Calculated properties

Within r2SCAN shifted to the HSE06 gap, pyromorphite (Pb5(PO4)3Cl) is found to have a direct absorption onset at α = 1 μm⁻¹ of 5.10 eV, a computed onset energy in excess of the band gap Eg of 0.52 eV, a direct absorption onset at α = 10 μm⁻¹ of 5.50 eV, an α_dir(589 nm) of 0.00 per μm and an ideal solar cell efficiency for a 0.5 μm thick absorber with direct absorption only of 0.0 %.